formula & system & theory & remark & log10 of the net turnover frequency in s⁻¹ at 150 °C, neglecting competing reactions & log10 of the net turnover frequency in s⁻¹ at 250 °C, neglecting competing reactions & log10 of the net turnover frequency in s⁻¹ at 350 °C, neglecting competing reactions & log10 of the net turnover frequency in s⁻¹ at 450 °C, neglecting competing reactions \\
\hline
amorphous SiO$_2$ with 4.1 OH/nm² & reaction O-H* + MoO2Br2 → O-MoO2Br* + HBr, supercell area 1.45 nm², p$_{gas}$ = 10 Pa & transition-state theory on r2SCAN+rVV10 & this method missed its lab check on sticking probabilities; one patch of a glass that a learned potential made; the slab has a lower form & -0.3 & -0.5 & -0.6 & -0.7 \\